Q: What does HLE17 give for MgS3Se2Zn4 in #160?
A: The computed min. direct gap is 2.481 eV.

Q: What does HSE06 give for MgZnS2 in Pmc21 (-3.6% uniaxial strain along [010], other dimensions held)?
A: The computed min. direct gap is 3.879 eV, the hole eff. mass (directional harmonic avg.) is 0.644 m₀, the ΔE vs. the undeformed cell is 9.780 meV per atom and the applied uniaxial stress (σ > 0 for tension) is -3.933 GPa.

Task: estimate the LDA result for MgZn2Cl6 in C2/m.
Answer: computed min. direct gap 4.567 eV

Task: estimate the HSE06 result for scheelite-type F4SrZn.
Answer: computed min. direct gap 7.564 eV and 50th-percentile optical transition energy 16.26 eV

Q: What does HSE06 give for cubic InN?
A: The computed min. direct gap is 0.539 eV.
As measured, InN (F-43m) has a band gap of 0.61 eV (zincblende, direct).

Q: What does TPSS give for MgPb2Sn2Te5 in #166?
A: The computed min. direct gap is 0.536 eV.

Q: What does LDA give for O4SiTi in #47 (-1% equibiaxial strain in (001))?
A: The computed min. direct gap is 1.196 eV.

Task: estimate the mBJ result for MgAl2PbO6 in R3 (on the lattice of MgAl2GeO6).
Answer: computed min. direct gap 2.950 eV